First-principles data

Compound, System, Functional, Remark, "Electron binding energy of occupied level 37, numbered downward from the highest with degenerate levels taken together [eV]", "Electron binding energy of occupied level 38, numbered downward from the highest with degenerate levels taken together [eV]", "Electron binding energy of occupied level 39, numbered downward from the highest with degenerate levels taken together [eV]", "Electron binding energy of occupied level 40, numbered downward from the highest with degenerate levels taken together [eV]", "Electron binding energy of occupied level 41, numbered downward from the highest with degenerate levels taken together [eV]", "Electron binding energy of occupied level 42, numbered downward from the highest with degenerate levels taken together [eV]"
gaseous Co(acac)(C2H4), name: (acetylacetonato)(ethylene)cobalt, G0W0@ωB97X-D3(BJ)//ωB97X-D3(BJ), not checked against measurements, 19.4, 22.4, 23.9, 24.3, 24.4, 31.2